First-principles data

r²SCAN predicts that the (101) surface of Ti2MnGa (P4/mmm) (ending in half a plane of Mn over Ti) has a surface formation energy of 2.4 J/m^2.
r²SCAN+rVV10 predicts that Mn2TiS6(0001) (P-3m1) (top layer S, then Mn, S and S) has a surface formation energy of 0.2 J/m^2.
r²SCAN+rVV10 predicts that K(NH3)2NH2(100) (C2221) (top layer 2 H, then 2 H, N, 2 H, 2 N, 2 H and 2 K) has a surface formation energy of 0.2 J/m^2.
r²SCAN+rVV10 predicts that MgMnSe2(001) (P-4m2) (top layer half a layer of Mn, then Se) has a surface formation energy of 0.9 J/m^2.
r²SCAN+rVV10 gives RbSn2Br5(001) (I4/mcm) (top layer half a layer of Rb, then 2 Br) a surface formation energy of 0.2 J/m^2.
r²SCAN gives Tl2TiO3(101) (Pnma) (top layer Tl, then Tl and O) a surface formation energy of 0.2 J/m^2.
r²SCAN gives Sc6In2O(111) (Fm-3m) (top layer half a layer of O, then Sc3In) a surface formation energy of 1.1 J/m^2.
r²SCAN+rVV10 predicts that the (001) surface of C8H4O4Sn (C2) (ending in H over H and C) has a surface formation energy of 0.1 J/m^2.